Simulation summary

- Cu2NiF5 (C2/c): PBE+U a-axis lattice constant 10.64 Å, cell length b 5.250 Å, cell length c 7.326 Å, interaxial angle β in the conventional cell 109.2 °
- monoclinic SbFeO2F2 (C2/c), P = 8 GPa: WC largest local magnetic moment (spin contribution) 3.838 μ_B
- cubic SnTe2O6 (Pa-3): DFT (PBE) E_f -1.24 eV per atom
- HfSnSe2Te2, sheet, in-plane uniaxial ε = +2%, ⊥ shortest lattice translation: DFT (PBE) (remark: doubtful) E_vac − EF 5.51 eV
- rhombohedral Li3Al2 (R-3m), ε_biax = +2% in the (0001) plane: PET-MAD-S 1.6 (machine-learned potential) cell volume per atom 17.0 Å^3/atom
- rhombohedral ordered Ge0.5Si1.5C3 (R3m), P = 8 GPa: GFN1-xTB (tight binding) density of states N(E) averaged over approximately EF ± 0.2 eV 0.165 states/eV per atom
- monoclinic TiSn3S4Se4 (C2/m), -1.2% uniaxial strain parallel to [001]: PET-OMat-S (machine-learned potential) cell volume per atom 25.0 Å^3/atom
- Al2Ga2SiO8 (C2/m), +0.8% uniaxial strain along [100]: DFT (PBEsol) a-axis lattice constant 12.09 Å, cell length b 2.890 Å, cell length c 9.187 Å, crystallographic density Dx 4.473 g/cc, mean nearest-neighbour distance 1.816 Å, minimum first-shell distance around Al 1.856 Å